DFT results

HISS predicts that a trivalent germanium defect (bonded to two Ge and one O) capped with F near the (001) Ge/Al2O3 interface (top interface Al2O3/Ge(001), no. 1, 0.8 Å on the Ge side) (remark: one site in one model; the site was built around H, so may be tight; a lower structure may be missing; the passivant also bonds to other atoms; not checked against measurements) has a binding energy of F relative to a free F atom (positive if bound), charge state 0 before and after binding of 5.10 eV, an Eb vs. free F atom (EF = EV of Ge, positive if bound) of 5.10 eV, a binding energy Eb with respect to a free F atom (EF at Ge mid-gap, Eb > 0 if bound) of 4.94 eV and a F binding energy with respect to the isolated atom, Fermi energy at the conduction-band edge of Ge (positive if binding is favourable) of 4.47 eV. HISS gives an O vacancy with added F near the interface of amorphous SiO2 on amorphous InGaZnO4 (1.3 Å into the amorphous InGaZnO4 from interface 1) (remark: one site in one model; not checked against measurements) a binding energy of F relative to a free F atom (positive if bound), charge state +1 before and after binding of 6.15 eV and a binding energy Eb referenced to an isolated F atom, positive for a bound state, for the Fermi level at the conduction band minimum of amorphous InGaZnO4 of 5.27 eV.